## α-aluminium oxide (R-3c, #167), Ge at the Al position next to Ge at the Al position (Ge_Al–Ge_Al), charge -1, spin 1/2, about C1 symmetry, nucleus: Al with 6 O at 1.82 to 1.99 Å, 2.85 Å from the atom with the most spin
r2SCAN on HSE06 geometries results
remark: this charge is never the stable one
²⁷Al quadrupolar coupling constant: 3.10 MHz
Voronoi atomic spin population ρ: -0.002 electrons

## aluminium nitride, Ti at the Al position next to Zr at the Al position (Ti_Al–Zr_Al), charge 0, spin 1, about Cs symmetry, nucleus: Al with 4 N at 1.83 to 1.90 Å, 3.23 Å from the atom with the most spin, mean of 2 alike
PBEsol on HSE06 geometries results
remark: the ground state is unsure
²⁷Al quadrupolar coupling constant: 3.38 MHz
Voronoi atomic spin population ρ: 0.017 electrons